Simulation summary

Calculations on a two-dimensional structure of rhombohedral BiSbSeTe2 (R3m) (layer count 1) with PBE+D3 (remark: doubtful: it includes the strain energy of another functional's geometry) yield a ΔE_f of -0.13 eV/atom.